Simulation summary

Calculations on an In atom (with a share of the trapped electrons; neighbours O at 2.18, 2.32 and 2.46 Å; nearest metal Zn at 3.08 Å; 2.35 Å from the defect) at an O vacancy holding two H (charge 0; as one H on metal and a hydroxyl; the missing O was bonded to 3 In; nearest metals In at 2.0 Å, In at 2.1 Å, In at 2.3 Å, Zn at 3.0 Å and Zn at 3.2 Å) in glassy InGaZnO4 with LAK on r²SCAN geometries (remark: such values missed their lab check, which had only other elements; a learned potential made the glass; it may ionize in a larger cell; includes a lasting rearrangement of the glass) yield a ¹¹⁵In quadrupolar coupling constant C_Q of -307 MHz and an EFG asymmetry parameter η of 0.45.